Calculated properties

compound & symmetry & case & method & lowest optical phonon frequency at Γ (imaginary shown as negative) [cm⁻¹] \\
\hline
tetragonal AlMoV4 & No. 123 & - & MACE-MPA-0 (machine-learned potential) & 89.15 \\
NaIn3As2Te2 & P-4m2 & - & PET-OMat-S (machine-learned potential) & 26.13 \\
orthorhombic As3Ga4N & No. 38 & - & PBEsol & 52.28 \\
tetragonal MoPdTi & No. 129 & at the lattice parameters of VMoPd & HSE06 & 107.1 \\